the gas-phase reaction GeCl2(PMe3) → GeCl2 + PMe3 / a collision-limit estimate on ωB97M(2)//PBE0-D3(BJ) (remark: not checked against measurements) / log₁₀ of the upper-bound high-pressure-limit rate coefficient in s⁻¹ at 200 °C 6.5 / log₁₀ of the upper-bound high-pressure-limit rate coefficient in s⁻¹ at 300 °C 8.5 / log₁₀ of the upper-bound high-pressure-limit rate coefficient in s⁻¹ at 400 °C 9.9
thermally activated ALD of CoAl by successive exposure of the mixed aluminum/cobalt-terminated CoAl(110) surface to CoCl₂, Al(N(CH₃)₂)3 and H₂, doses: 10 Pa for 2 s then 100 Pa for 10 s then 100 Pa for 10 s, with 5 s purges / a mean-field microkinetic model on optB88-vdW//rev-vdW-DF2 (worse than guessing on published processes) (remark: this model missed its lab check; growth from the precursor alone may be false; unlimited, CVD-like growth from an endless supply of gas; the amount may depend on the film's assumed reach) / net Al atom uptake per ALD cycle at 400 °C 35 atoms/nm² / net Co atom uptake per ALD cycle at 400 °C 35 atoms/nm²
Ta(CH₃)(NH₃)Cl₂* dissociation into Ta(NH₃)Cl₂* + CH₃* on the nitrogen-terminated (101̄1) surface of ε-TaN / RPBE//rev-vdW-DF2 (remark: this method puts whole depositions too far uphill) / ΔE_r (each adsorbed species calculated separately) -0.76 eV
gas-phase reaction SiH3(NEt2) → SiH3(NHEt) + C2H4 / PBE0-D3(BJ) / transition-state imaginary wavenumber (magnitude) 966 cm⁻¹ / C···H separation in the TS structure for the bond undergoing scission 1.751 Å / N···C separation in the TS structure for the bond undergoing scission 1.601 Å / forming N-H bond length in the transition state 1.130 Å
Rh3Te4 [C2/m], r2SCAN structure, axes b < c < a / DFT (r2SCAN) / average Fermi velocity 5.48 ×10⁵ m/s
amorphous InGaZnO4 (cooled at 270 K/ps), Zn atom (bonded to 5 O at 1.97 to 2.12 Å), defect-free, quenched sample 6 / HSE06 on r²SCAN geometries (remark: such values missed their lab check; a learned potential made the glass; the sign means little, as η is near 1) / QCC C_Q for Zn-67 -6.3 MHz
monoclinic HfO₂, substitutional Fe on the Hf site (Fe_Hf), charge +2, spin 3, about C1 symmetry, nucleus: Hf with 7 O at 2.02 to 2.23 Å, 3.91 Å from the atom with the most spin / hybrid DFT (HSE06) (remark: hardly checked against measurements for such a metal; a lower, rearranged state exists; the isotropic part lacks core polarization) / isotropic hyperfine coupling constant of ¹⁷⁷Hf -5.03 MHz / axial part (A∥ − A_iso)/2 of the ¹⁷⁷Hf hyperfine tensor 0.12 MHz
gas-phase abstraction from SnCl₄ by atomic hydrogen to form SnCl₃ and HCl / ωB97M-V//ωB97X-D3(BJ) / quantum tunnelling correction factor at 100 °C from the Eckart model for the highest transition state 2.3 / quantum tunnelling correction factor at 200 °C from the Eckart model for the highest transition state 1.7 / quantum tunnelling correction factor at 300 °C from the Eckart model for the highest transition state 1.4 / quantum tunnelling correction factor at 400 °C from the Eckart model for the highest transition state 1.3
Cu [Fm-3m], solute Ru on the (111) surface, unreconstructed, with the B step (close-packed, with a triangular microfacet), on the vicinal (332) surface with terraces 11.7 Å wide, one Ru per 7.6 Å of step, with Ru attached to the step as an adatom / RPBE on rescaled PBEsol geometries (remark: relaxed with another moment than this method's) / μ(Ru) 1.8 Bohr magnetons
H₂O on hydroxyl-covered wurtzite ZnO(0001), bridging OH density 5.6 nm⁻², coverage 0.92 per nm², intact / RPA@PBEsol//r²SCAN+rVV10 (remark: not checked against measurements; the slab has an unscreened polarization field; a bond of the surface opens) / adsorption energy (negative if bound) -0.94 eV
a-InGaZnO (In:Ga:Zn = 5:1:6), O atom (bonded to 3 In and 1 Ga; 3.44 Å from the defect) at interstitial H (charge +1; as a hydroxyl; nearest metals Zn at 2.2 Å, Zn at 2.3 Å, Zn at 2.4 Å, In at 2.8 Å and In at 2.9 Å) / LAK on r²SCAN geometries (remark: such values missed their lab check; a learned potential made the glass) / ¹⁷O QCC (C_Q) 3.26 MHz
SiHF(ads) on Ti₅Si₃(0001) with Si/Ti termination / optB88-vdW//rev-vdW-DF2 (remark: the same calculation in rev-vdW-DF2 missed its lab check; the program warned about an electronic state) / energy of formation from HF(g), SiH₄(g) and H₂(g) -2.55 eV